At the HSE level, GeSO4 (#62) shows a calculated Eg (direct) of 5.72 eV and a theoretical density of 2.74 g/cc.